crystal; symmetry; system; functional; remark; result
monoclinic Ge1 O8 Si3; C2/m, monoclinic; (010) biaxial strain, ε = +2%; rigid-ion Morse (force field); -; "E_strain 8.132 meV/atom; direction-averaged in-plane stress σip (positive for tension) 7.176 GPa"
orthorhombic Bi6 Cd8 Cs1 Na1; Pmmm, orthorhombic; under biaxial strain of +1.5% in the (001) plane, other dimensions fixed; DFT-PBE; doubtful; E_strain 1.602 meV/atom
monoclinic Hf3 N4 Ti1; C2/m, monoclinic; under biaxial strain of +1.5% in the (010) plane, other dimensions fixed; PET-OMat-S (machine-learned potential); -; "E_strain 8.901 meV/atom; direction-averaged in-plane stress σip (positive for tension) 8.139 GPa"
InGa2P2As; Imm2; +2.4% uniaxial strain along [100], other dimensions held; GFN1-xTB (tight binding); -; "E_strain 4.727 meV/atom; σ (uniaxial, tension positive) 2.594 GPa"